First-principles data

When PdCo8 in I4/mmm (+1% biaxial strain in the (001) plane) is calculated with DFT (PBEsol) (remark: without LO-TO splitting), the ω_max(Γ) is 280 cm-1.
We ran N12 on Rb2AgAsF6 in Fm-3m (remark: without LO-TO splitting) and found that its ω_max(Γ) is 468 cm-1.